First-principles data

formula & symmetry & system & method & remark & formation energy relative to that of Zn's most stable site (extreme Co-rich limit, where a native defect costs no energy) [eV] & formation energy relative to that of Zn's most stable site (extreme Si-rich limit, where a native defect costs no energy) [eV] & formation energy relative to that of Zn's most stable site (chemical potentials midway between their two extremes) [eV] \\
\hline
CoSi & P2$_1$3 & Zn substituting for Co & r²SCAN & not checked against measurements & 2.78 & 0.00 & 1.10 \\